First-principles data

Formula & Symmetry & Case & Theory & Remark & Result \\
\hline
4H-SiC & P63mc & Al on Si's site next to Cl on C's site, 4H polytype, charge +1, spin 1/2, on the hexagonal site of C and the hexagonal site of Si, about Cs symmetry, nucleus: C with 4 Si at 1.88 to 1.89 Å, 4.39 Å from the atom with the most spin & PBEsol on HSE06 geometries & - & isotropic ¹³C hyperfine coupling a 21.1 MHz; axial ¹³C hyperfine coupling b (A∥ = a + 2b) 1.27 MHz; net spin on the atom (in its Voronoi cell) 0.014 electrons \\
diamond (C) & - & V_C-N_C pair, charge 0, spin 1/2, about Cs symmetry, nucleus: C with 3 C at 1.49 to 1.51 Å, with the most spin, mean of 2 alike & HSE06 & may be spin-contaminated & isotropic ¹³C hyperfine coupling a 219 MHz; axial ¹³C hyperfine coupling b (A∥ = a + 2b) 66.7 MHz; net spin on the atom (in its Voronoi cell) 0.635 electrons; net s spin on the atom (in its PAW sphere) 0.042 electrons; net p spin on the atom (in its PAW sphere) 0.369 electrons \\